According to PBE+U, Ag2ZnMnF7 in Imma has an energy of formation of -2.2 eV/atom. According to GGA-PBEsol, ZrHf2SiO8 in P-4m2 has a volume of 10 Å³/atom. According to r²SCAN, layered perovskite potassium tetrafluoronickelate(II) has a net moment of 0.3 μB/atom. According to GGA-PBE, ordered PbHf0.5Ti0.5O3 in P4mm (biaxially strained by +1.5% in the (100) plane) has a static permittivity of 95. At the GGA-PBE level, Mg3SeTe2 in P3m1 shows a hole mass (harmonic mean over directions) of 0.458 m_e, a shear modulus (Hill average) of 13.41 GPa, a Young's modulus (Hill average) of 35.86 GPa, an elastic constant C11 of 57.95 GPa and an elastic constant C12 of 27.13 GPa. According to GGA-PBEsol, an ultrathin sheet of CaI2 (calcium iodide) (remark: without LO-TO splitting) has a top optical phonon of 224 cm-1. According to r²SCAN, ZnCd4MgTe6 in Cm has a lattice constant a of 15.17 Å, a lattice constant b of 4.572 Å, a lattice constant c of 12.94 Å, a density of 5.339 g/cm³, a mean distance to the nearest neighbour of 2.768 Å and a β of the conventional cell of 115.3 °. At the CHGNet 0.3.0 (machine-learned potential) level, TiBiLaScO6 in R3 shows a bulk modulus of 92 GPa.